Relaxed structures from a DFT study of CH3NH adsorbed on Al-terminated NiAl(100)

They can include metastable forms and reference structures, such as a clean host or a free molecule. Learned potentials proposed many of the starting structures, and made any amorphous part.

A slab (Al48CH4NNi36), relaxed in rev-vdW-DF2 with the first 48 atoms held:
90
Lattice="10.3862 0 0 -3.9947 9.5872 0 0 0 25" pbc="T T F"
Al 1.997 0.4 6
Al 5.992 1.198 6
Al -0.399 1.997 6
Al 3.595 2.796 6
Al 7.59 3.595 6
Al 1.198 4.394 6
Al 5.193 5.193 6
Al -1.198 5.992 6
Al 2.796 6.791 6
Al 6.791 7.59 6
Al 0.399 8.389 6
Al 4.394 9.188 6
Ni 0 0 7.44
Ni 3.995 0.799 7.44
Ni 7.989 1.598 7.44
Ni 1.598 2.397 7.44
Ni 5.593 3.196 7.44
Ni -0.799 3.995 7.44
Ni 3.196 4.794 7.44
Ni 7.19 5.593 7.44
Ni 0.799 6.392 7.44
Ni 4.794 7.19 7.44
Ni -1.598 7.989 7.44
Ni 2.397 8.788 7.44
Al 1.997 0.4 8.881
Al 5.992 1.198 8.881
Al -0.399 1.997 8.881
Al 3.595 2.796 8.881
Al 7.59 3.595 8.881
Al 1.198 4.394 8.881
Al 5.193 5.193 8.881
Al -1.198 5.992 8.881
Al 2.796 6.791 8.881
Al 6.791 7.59 8.881
Al 0.399 8.389 8.881
Al 4.394 9.188 8.881
Ni 0 0 10.321
Ni 3.995 0.799 10.321
Ni 7.989 1.598 10.321
Ni 1.598 2.397 10.321
Ni 5.593 3.196 10.321
Ni -0.799 3.995 10.321
Ni 3.196 4.794 10.321
Ni 7.19 5.593 10.321
Ni 0.799 6.392 10.321
Ni 4.794 7.19 10.321
Ni -1.598 7.989 10.321
Ni 2.397 8.788 10.321
Al 2.018 0.42 11.79
Al 5.997 1.191 11.772
Al -0.352 1.999 11.772
Al 3.586 2.792 11.766
Al 7.599 3.593 11.772
Al 1.18 4.396 11.772
Al 5.193 5.203 11.765
Al -1.242 5.983 11.776
Al 2.787 6.807 11.772
Al 6.78 7.563 11.79
Al 0.391 8.432 11.776
Al 4.411 9.143 11.772
Ni 8.069 1.545 13.139
Ni 5.571 3.21 13.173
Ni 3.192 4.797 13.179
Ni 0.712 6.45 13.175
Ni -1.619 8.003 13.239
Ni -3.949 9.556 13.236
Ni -0.812 3.979 13.285
Ni 2.406 8.807 13.285
Ni 4.036 0.891 13.352
Ni 1.653 2.445 13.354
Ni 7.123 5.519 13.352
Ni 4.77 7.122 13.354
Al 2.017 0.405 14.643
Al 6.093 1.238 14.618
Al -0.379 1.969 14.611
Al 7.593 3.486 14.618
Al 1.18 4.484 14.59
Al -1.232 5.994 14.614
Al 2.706 6.774 14.589
Al 6.793 7.569 14.643
Al 0.385 8.419 14.614
Al 4.428 9.181 14.611
Al 3.629 2.882 14.7
Al 5.127 5.13 14.699
N 4.477 3.942 16.179
H 5.3 3.394 16.48
H 2.882 5.003 17.083
C 3.765 4.42 17.386
H 3.422 3.574 18.002
H 4.413 5.068 17.995

A slab (Al48CH4NNi36), relaxed in rev-vdW-DF2 with the first 48 atoms held:
90
Lattice="10.3862 0 0 -3.9947 9.5872 0 0 0 25" pbc="T T F"
Al 1.997 0.4 6
Al 5.992 1.198 6
Al -0.399 1.997 6
Al 3.595 2.796 6
Al 7.59 3.595 6
Al 1.198 4.394 6
Al 5.193 5.193 6
Al -1.198 5.992 6
Al 2.796 6.791 6
Al 6.791 7.59 6
Al 0.399 8.389 6
Al 4.394 9.188 6
Ni 0 0 7.44
Ni 3.995 0.799 7.44
Ni 7.989 1.598 7.44
Ni 1.598 2.397 7.44
Ni 5.593 3.196 7.44
Ni -0.799 3.995 7.44
Ni 3.196 4.794 7.44
Ni 7.19 5.593 7.44
Ni 0.799 6.392 7.44
Ni 4.794 7.19 7.44
Ni -1.598 7.989 7.44
Ni 2.397 8.788 7.44
Al 1.997 0.4 8.881
Al 5.992 1.198 8.881
Al -0.399 1.997 8.881
Al 3.595 2.796 8.881
Al 7.59 3.595 8.881
Al 1.198 4.394 8.881
Al 5.193 5.193 8.881
Al -1.198 5.992 8.881
Al 2.796 6.791 8.881
Al 6.791 7.59 8.881
Al 0.399 8.389 8.881
Al 4.394 9.188 8.881
Ni 0 0 10.321
Ni 3.995 0.799 10.321
Ni 7.989 1.598 10.321
Ni 1.598 2.397 10.321
Ni 5.593 3.196 10.321
Ni -0.799 3.995 10.321
Ni 3.196 4.794 10.321
Ni 7.19 5.593 10.321
Ni 0.799 6.392 10.321
Ni 4.794 7.19 10.321
Ni -1.598 7.989 10.321
Ni 2.397 8.788 10.321
Al 2.006 0.398 11.772
Al 5.973 1.201 11.772
Al -0.399 2.008 11.765
Al 3.552 2.787 11.776
Al 7.58 3.612 11.773
Al 1.187 4.367 11.79
Al 5.185 5.236 11.776
Al -1.182 5.948 11.772
Al 2.817 6.812 11.79
Al 6.796 7.582 11.772
Al 0.447 8.391 11.772
Al 4.385 9.184 11.765
Ni -1.518 7.936 13.138
Ni 10.364 0.015 13.173
Ni 7.985 1.6 13.178
Ni 5.505 3.253 13.175
Ni 3.175 4.807 13.238
Ni 0.845 6.361 13.236
Ni 3.981 0.783 13.286
Ni 7.2 5.611 13.286
Ni 1.529 2.323 13.353
Ni -0.822 3.926 13.354
Ni 4.836 7.282 13.353
Ni 2.452 8.836 13.353
Al 1.999 0.29 14.619
Al 5.973 1.287 14.59
Al 3.561 2.798 14.614
Al 7.5 3.578 14.59
Al 1.201 4.374 14.643
Al 5.178 5.223 14.614
Al -1.164 5.985 14.611
Al 2.816 6.796 14.643
Al 6.893 7.63 14.619
Al 0.42 8.36 14.611
Al -0.466 1.934 14.699
Al 4.427 9.273 14.699
N 9.268 0.744 16.179
H 10.089 0.196 16.481
H 7.675 1.811 17.08
C 8.553 1.222 17.385
H 8.203 0.375 17.995
H 9.203 1.863 18
